At the r2SCAN level, MoN2 (molybdenum dinitride) in P-6m2, No. 187 shows a G-modulus of 218 GPa and a Young's modulus of 541 GPa. At the r2SCAN level, L12 HfPt3 shows a G-modulus of 119 GPa and a Young's modulus of 309 GPa. At the r2SCAN level, Fe2 Ir3 Ti1 in P-3m1, No. 164 shows a G-modulus of 120 GPa and a Young's modulus of 309 GPa. According to r2SCAN, As2 Be1 O8 Si1 in P-4, No. 81 has a G-modulus of 28 GPa and a Young's modulus of 65 GPa. At the r²SCAN+rVV10 level, MnN (manganese mononitride) in P63/mmc, No. 194 shows a G-modulus of 119 GPa and a Young's modulus of 297 GPa. According to r²SCAN+U+rVV10, Fe3 I5 S2 in I-4, No. 82 has a G-modulus of 7 GPa and a Young's modulus of 18 GPa. At the r²SCAN+rVV10 level, Cd3 Cs2 Te4 in Ibam, No. 72 shows a G-modulus of 10 GPa and a Young's modulus of 26 GPa. At the r2SCAN level, SrCaSn in Pnma shows a G-modulus of 22 GPa and a Young's modulus of 53 GPa. At the r2SCAN level, O18 Sr5 V6 in Cmmm, No. 65 shows a G-modulus of 119 GPa and a Young's modulus of 294 GPa. According to r2SCAN, Co1 Ir3 U2 in P63/mmc, No. 194 has a G-modulus of 61 GPa and a Young's modulus of 165 GPa. At the r2SCAN level, Ni1 Si1 Ti1 in P-62m, No. 189 shows a G-modulus of 109 GPa and a Young's modulus of 273 GPa. At the r2SCAN level, BeF2 in I-42d shows a G-modulus of 16 GPa and a Young's modulus of 33 GPa.